Simulation summary

We ran rVV10 on monoclinic CoV2S6 (cobalt vanadium sulfide) (C2/m, monoclinic) and found that its magnetic moment is 0.11 μB/atom.
When tetragonal intermetallic NbRuNiAl (I-4m2, tetragonal) (P = 6 GPa) is calculated with DFT-LDA, the volume is 13.1 Å³/atom.
When orthorhombic intermetallic VRu2 (Immm, orthorhombic) (under biaxial strain of -1.6% in the (100) plane) is calculated with MACE-MPA-0 (machine-learned potential) (remark: without LO-TO splitting), the highest zone-center phonon is 203 cm-1.
When rhombohedral Ta2Mo2C3 (tantalum molybdenum carbide) (R3m, rhombohedral) is calculated with DFT (r2SCAN), the formation energy is -0.36 eV/atom.
We ran hybrid DFT (HSE06) on orthorhombic Mg2SnO4 (magnesium orthostannate) (Imma, orthorhombic) and found that its calculated smallest direct gap is 3.363 eV.
When TaMoCN (Imm2) is calculated with DFT-LDA, the formation energy is -1.00 eV/atom.
When trigonal BaAl2Si2O8 (barium aluminosilicate) (P-3, trigonal) is calculated with DFT (PBEsol), the formation energy is -3.10 eV/atom. In experiments on BaAl2Si2O8 (phase not stated), the formation enthalpy is -4222.1 kJ/mol (298 K).
When rhombohedral ordered Al0.5Ga0.5N (R3m, rhombohedral) (under biaxial strain of -0.8% in the (0001) plane) is calculated with vdW-DF-C09, the volume is 11.0 Å³/atom.
We ran hybrid DFT (HSE06) on monoclinic Pb2WO5 (lead tungsten oxide) (C2/c, monoclinic) and found that its bulk modulus is 75 GPa.
We ran DFT (r2SCAN) on cubic intermetallic HfAuCu4 (F-43m, cubic) (P = 2 GPa) (remark: without LO-TO splitting) and found that its highest zone-center phonon is 347 cm-1.
When Rb2TlI3 (Immm) is calculated with DFT (PBEsol), the highest zone-centre vibration of the computed cell is 89.44 cm⁻¹.
When orthorhombic Cs2HgIBr3 (Immm, orthorhombic) is calculated with DFT-LDA, the electron effective mass is 0.51 m_e.